- Ti2Rh2In in P4/mbm: r²SCAN Bader partial charge averaged over Ti sites 1.44 e, Bader partial charge averaged over Rh sites -1.43 e, Bader partial charge averaged over In sites -0.02 e
- tetragonal CaY5Ag4 in P4/mmm, tetragonal: r²SCAN D(EF) 0.71 per eV per atom
- triclinic C11H16Cl2CuN4 in P-1, triclinic: r2SCAN+rVV10 energy offset ΔE to the next same-spin valence band 0.12 eV
- hexagonal MgAgAu6 in P-6m2, hexagonal: r²SCAN electric field gradient (EFG) Vzz at magnesium nuclei -0.16 ×10²¹ V/m², electric field gradient asymmetry η at the magnesium nucleus 0.00, absolute value of eQV_zz/h at the magnesium nucleus 0.791 MHz, highest nuclear quadrupole resonance frequency of magnesium 0.237 MHz
- orthorhombic LiTiF4 in Cmmm, orthorhombic: r2SCAN+U shifted to the HSE06 gap refractive index in the long-wavelength limit 1.52, electronic dielectric constant 2.30, n at 589 nm 1.53, long-wavelength Δn 0.101, optical anisotropy Δn (589 nm) 0.107, Vd 65
- monoclinic Co2(TeO3)Cl2 in P2_1/m, monoclinic: r2SCAN+U+rVV10 ratio of bulk modulus to shear modulus 2.26, longitudinal sound velocity vL 4.33 km s⁻¹, transverse elastic wave velocity vt 2.28 km s⁻¹, Debye velocity 2.55 km s⁻¹, Debye characteristic temperature 299 K, κph,min 0.77 W m-1 K-1
- tetragonal La2TiAu3Ge4 in P-4m2, tetragonal: r²SCAN Bader partial charge averaged over La sites 1.61 e, Bader partial charge averaged over Ti sites 1.23 e, Bader partial charge averaged over Au sites -1.06 e, Bader partial charge averaged over Ge sites -0.32 e
- CaCoIr2Ga4 in R-3m: r²SCAN first-neighbor distance r(Co–Ga) 2.49 Å, first-neighbor distance r(Ir–Ga) 2.51 Å, first-neighbor distance r(Ca–Ga) 3.06 Å
- monoclinic Zr2CuSb in P2_1/m, monoclinic: r²SCAN Fermi-level density of states g(EF) in the presence of SOC 0.71 per eV per atom
- Hf3Ni4Bi2Sb2 in I-42m: r²SCAN electric field gradient (EFG) Vzz at nickel nuclei -2.78 ×10²¹ V/m², electric field gradient asymmetry η at the nickel nucleus 0.60, absolute value of eQV_zz/h at the nickel nucleus 10.9 MHz, highest nuclear quadrupole resonance frequency of nickel 5.76 MHz, electric field gradient (EFG) Vzz at bismuth nuclei -24.2 ×10²¹ V/m², electric field gradient asymmetry η at the bismuth nucleus 0.32
- ZrPdCuGa in F-43m: r²SCAN σ_abs/V for a small spherical nanoparticle in water at λ = 400–700 nm 14 μm²/μm³, σ_abs/V for a small spherical nanoparticle in water at λ = 700–1350 nm 5.2 μm²/μm³
- triclinic C13H17N3O4 in P-1, triclinic: r2SCAN+rVV10 ΔHf -0.18 eV atom⁻¹
- LaFe4Si4 in I4/m: r²SCAN electric field gradient (EFG) Vzz at silicon nuclei -3.61 ×10²¹ V/m², electric field gradient asymmetry η at the silicon nucleus 0.70
- monoclinic C12H11ClO in Cc, monoclinic: r2SCAN + spin-orbit coupling spin-orbit-induced spin splitting in the valence band 0.00 meV, conduction band spin-splitting energy 0.00 meV
- orthorhombic Dy3S2Cl5 in Pnma, orthorhombic: r²SCAN electron mass parallel to the c-axis 2.2 m₀, me*[010] 2.2 m₀, me* along a 3.1 m₀
- ZnGaAl in C2/m: r²SCAN unscreened Drude plasma frequency ħω_p 9.61 eV, minimum unscreened plasma energy over polarizations 8.75 eV, energy of the lowest-lying plasmon 14.21 eV, localized surface plasmon resonance quality factor −ε1/ε2 at 633 nm 1.1, total solar absorptance of an opaque surface 16 %, luminous transmittance T_lum for a 10 nm thin film 8 %
- tetragonal Ca2Cu4Sn3Ge in P-4m2, tetragonal: r²SCAN resistivity × MFP, worst axis 17.3 ×10⁻¹⁶ Ω m²
- tetragonal Rb2KFeOF5 in I4mm, tetragonal: HSE06 computed smallest direct gap 3.74 eV
- rhombohedral NaCa2NpO6 in R3, rhombohedral: r²SCAN hole effective mass mh* in the (001) plane 9.1 m₀, hole effective mass along [001] 7.7 m₀
- trigonal PtAu2Sb6 in P-31m, trigonal: r2SCAN+rVV10 Bader partial charge averaged over Pt sites -0.83 e, Bader partial charge averaged over Au sites -0.67 e, Bader partial charge averaged over Sb sites 0.36 e
- tetragonal TaFe2B2 in I4/mmm, tetragonal: r²SCAN colour parameter L* 78, a* value 1, CIELAB b* 2, CIELAB chroma C* 2
- cubic SrAu4Te in F-43m, cubic: r²SCAN Im ε_inter at ħω = 3 eV 19, Im ε_inter at ħω = 5 eV 6.7
- monoclinic In8Ga2Sn in C2/m, monoclinic: r²SCAN ΔHf 0.07 eV atom⁻¹
- hexagonal ZrRuGa in P-62m, hexagonal: r²SCAN colour parameter L* 77, a* value -1, CIELAB b* 1, CIELAB chroma C* 1
- monoclinic Sr2UPuO6 in P2_1/c, monoclinic: r2SCAN+U shifted to the HSE06 gap refractive index in the long-wavelength limit 2.08, electronic dielectric constant 4.34, n at 589 nm 2.22, long-wavelength Δn 0.021, optical anisotropy Δn (589 nm) 0.046, direct-transition absorption onset at α = 1 × 10⁴ cm⁻¹ 2.59 eV
- tetragonal MgRh2Al2 in P4/mbm, tetragonal: r²SCAN D(EF) 0.28 per eV per atom
- monoclinic RbBiCoCl6 in C2, monoclinic: r2SCAN+U+rVV10 shifted to the HSE06 gap direct-transition absorption onset at α = 1 × 10⁴ cm⁻¹ 4.09 eV, computed absorption onset energy minus bandgap 0.00 eV, direct-transition absorption onset at α = 10 × 10⁴ cm⁻¹ 5.40 eV, direct absorption coefficient at 589 nm 0.00 per μm, ideal solar cell efficiency for a 0.5 μm thick absorber with direct absorption only 0.0 %
- monoclinic Li2CoF4 in C2/m, monoclinic: HSE06 computed smallest direct gap 4.93 eV
- tetragonal Ta4Co5Sb5 in I-4, tetragonal: r²SCAN shear modulus μ 88.5 GPa, elastic modulus (E) 224 GPa, Poisson's ratio σ 0.27, D_calc 10.7 g cm⁻³, modulus of hydrostatic compression 160 GPa, universal elastic anisotropy index 0.02
- orthorhombic TiO(SO4)·H2O in P2_12_12_1, orthorhombic: r²SCAN shear modulus μ 27.2 GPa, elastic modulus (E) 64.8 GPa, Poisson's ratio σ 0.19, D_calc 2.73 g cm⁻³, modulus of hydrostatic compression 32.8 GPa, universal elastic anisotropy index 0.94; vs experiment: density 2.71 g/cm³ (orthorhombic)
- tetragonal Ti2WPt in P4/mmm, tetragonal: r²SCAN (remark: metallic, and in good metals electrons carry most of the heat) ratio of bulk modulus to shear modulus 3.20, longitudinal sound velocity vL 4.83 km s⁻¹, transverse elastic wave velocity vt 2.27 km s⁻¹, Debye velocity 2.55 km s⁻¹, Debye characteristic temperature 304 K, κph,min 0.83 W m-1 K-1
- Y4PtTe2S in P2/m: r2SCAN+rVV10 plasma frequency ωp 2.43 eV, root-mean-square Fermi velocity 3.45 ×10⁵ m/s, ρ0 × λ 30.8 ×10⁻¹⁶ Ω m², ωp,min 2.04 eV, largest intraband plasma frequency 2.71 eV, ρ0λ along the best axis 24.9 ×10⁻¹⁶ Ω m²